Calculated properties

RuOs3Si4 (321) surface [Im-3m]; r2SCAN; surface energy 2.14 J/m2
GaSn2Br5 (001) surface [I4/mcm], alt. termination; r2SCAN+rVV10 (remark: may be polar); surface energy 0.33 J/m2
cubic yttrium oxide; r2SCAN; mean linear thermal expansion at 300 K in the full quasi-harmonic approximation by r2SCAN 6.7 10⁻⁶/K; share of the positive part of the expansion at 300 K that modes with a negative Grüneisen parameter cancel, by r2SCAN 2 %; vs expt.: linear thermal expansion coefficient = 8 10⁻⁶/K
MgZnS2 [I-42d]; r2SCAN; density 3.03 g/cm³; energy above competing phases 27 meV/atom; cohesive energy 3.58 eV/atom
CsRb2Hf3Ge3TaO16 [Cm]; r2SCANh; calculated least direct gap 5.36 eV; density 4.55 g/cm³; energy above competing phases 37 meV/atom
Tl2TiW2Se6 [P-62m]; r2SCAN+rVV10; energy of formation -0.67 eV/atom
Sr3CaB8O16 [P2]; r2SCAN (remark: without LO-TO splitting); top optical phonon 1598 cm-1
(P2Cl2)(AsCl3)4 [P-1]; rev-vdW-DF2; volume 30.6 Å³/atom
HfZrRuPtSnTe [Pmm2], (001) surface; r2SCAN (remark: may be polar); surface energy 1.54 J/m2
AuAcO2 [R-3m], temperature: 300; Boltzmann equation in PET-MAD, on a structure that the potential relaxed and DFT didn't; mean lattice thermal conductivity at 300 K by the Boltzmann equation in a learned potential 11.27 W/(m K); lattice thermal conductivity in its best direction at 300 K by the Boltzmann equation in a learned potential 13.54 W/(m K); lattice thermal conductivity in its worst direction at 300 K by the Boltzmann equation in a learned potential 10.14 W/(m K); ratio of the best direction's lattice thermal conductivity to the worst's at 300 K by the Boltzmann equation in a learned potential 1.33; mean lattice thermal conductivity with one isotope of each element at 300 K by the Boltzmann equation in a learned potential 11.28 W/(m K); mean width of the phonons, as a share of their frequency, at 300 K by the Boltzmann equation in a learned potential 2.46 %
Ge2Te [Cmcm]; r2SCAN+rVV10; shear modulus 21 GPa; Young's modulus 53 GPa
CdZnGa3As3S2 [Cm]; r2SCAN; volume 22.6 Å³/atom
MgCrP2O7 [C2]; r2SCAN+U; density 3.43 g/cm³; energy above competing phases 25 meV/atom
MoTc6C [P21]; r2SCAN; shear modulus 159 GPa; Young's modulus 409 GPa
TlSbPo2 [P63/mmc]; r2SCAN+rVV10; density 8.71 g/cm³; energy above competing phases 11 meV/atom; cohesive energy 2.63 eV/atom; states at Fermi level 0.00 per eV per atom
CuPd3O4 [Cmmm], temperature: 300; Boltzmann equation in PET-MAD, on a structure that the potential relaxed and DFT didn't; share of the lattice thermal conductivity that is tunnelling between modes at 300 K by the Boltzmann equation in a learned potential 0.00 %; share of the heat-carrying phonons' scattering that is by four-phonon collisions at 300 K by the Boltzmann equation in a learned potential 8.0 %; free path beyond which half of the heat is carried at 300 K by the Boltzmann equation in a learned potential 110.2 nm; lattice thermal conductivity along a at 300 K by the Boltzmann equation in a learned potential 36.18 W/(m K); lattice thermal conductivity along b at 300 K by the Boltzmann equation in a learned potential 54.12 W/(m K); lattice thermal conductivity along c at 300 K by the Boltzmann equation in a learned potential 45.16 W/(m K)
zinc germanium phosphide (120) surface [Pna21]; r2SCAN; surface energy 0.78 J/m2
TlBaAlTa2Si2O12 [P212121]; HSE06; calculated band gap 5.43 eV
Mn8FeGe7N16 [P-4]; r2SCAN; density 5.47 g/cm³; energy above competing phases 29 meV/atom; cohesive energy 4.57 eV/atom; states at Fermi level 0.08 per eV per atom
Sc2O3 [Amm2]; r2SCAN; energy of formation -3.74 eV/atom; vs expt.: Sc2O3 (Ia-3): formation enthalpy = -1910.6 kJ/mol
KInSnP2 [R3m]; r2SCAN; bulk modulus 37 GPa
NaCa2GdFe4Ti8O24 [Pmm2]; a learned potential, harmonic, on a structure that the potential relaxed and DFT didn't; lowest optical phonon at Γ (negative if imaginary) by a learned potential 53 cm⁻¹; highest phonon at Γ without the LO shift by a learned potential 804 cm⁻¹; lowest phonon among the waves that double the cell (negative if imaginary) by a learned potential 45 cm⁻¹; most imaginary phonon (negative, or 0 if there is none) by a learned potential 0 cm⁻¹; top of the phonon spectrum by a learned potential 819 cm⁻¹; mean phonon frequency by a learned potential 355 cm⁻¹
PbSn2GeTe4 [Pm]; r2SCAN's bands fitted to HSE06's (with spin-orbit coupling); band gap of the bands used, in HSE06 with spin-orbit coupling 0.29 eV
LaPdSi3 [I4mm]; r2SCAN; volume 18.4 Å³/atom